Calculations on triclinic In2Ga3AlAs5P [No. 1] with PET-MAD-S 1.6+D3(BJ) (machine-learned potential) yield a formation enthalpy of -0.44 eV/atom. Calculations on FeCu4Al5 [P4/mmm] with DFT (PBEsol) yield a formation enthalpy of -0.25 eV/atom. Calculations on Si2Sb3AsO14 [P3] with DFT (PBE) yield a formation enthalpy of -1.50 eV/atom. With MACE-MPA-0 (machine-learned potential), we obtain for trigonal ordered Si0.75Ge0.25O2 [No. 143] a formation enthalpy of -2.67 eV/atom. Calculations on orthorhombic ordered MgZnSi0.5Ge0.5O4 [No. 44] with DFT (PBEsol) yield a formation enthalpy of -2.24 eV/atom. Calculations on YIn3O6 [Pc] with DFT (PBEsol) yield a formation enthalpy of -2.10 eV/atom. Calculations on Cd4ZnSe5 [I-4m2] with SevenNet-0 (machine-learned potential) yield a formation enthalpy of -0.64 eV/atom. With DFT-LDA, we obtain for Na2PdI2Br4 [I4/mmm] a formation enthalpy of -1.00 eV/atom. Calculations on cinnabar HgTe with DFT-LDA (remark: doubtful: it includes the strain energy of another functional's geometry) yield a formation enthalpy of -0.05 eV/atom. As measured, HgTe (F-43m) has a formation enthalpy of -7.6 kcal/mol (298 K). Calculations on tetragonal Ba2SnPbO6 [No. 87] with DFT (PBEsol) yield a formation enthalpy of -2.08 eV/atom. With SevenNet-l3i5 (machine-learned potential), we obtain for trigonal TiSi3O8 [No. 156] a formation enthalpy of -2.83 eV/atom. With vdW-DF-cx, we obtain for orthorhombic CuInHfO4 [No. 74] (remark: doubtful: it includes the strain energy of another functional's geometry) a formation enthalpy of -2.12 eV/atom.